{"compound": "wurtzite AlN", "space_group": "P63mc", "system": "Hf on Al's site next to Ti on Al's site, charge 0, spin 1, about C1 symmetry, nucleus: Ti with 4 N at 1.99 to 2.11 Å, part of the defect and with the most spin", "method": "r2SCAN on HSE06 geometries", "remark": "not checked against measurements", "⁴⁷Ti quadrupolar coupling constant [MHz]": -32.5}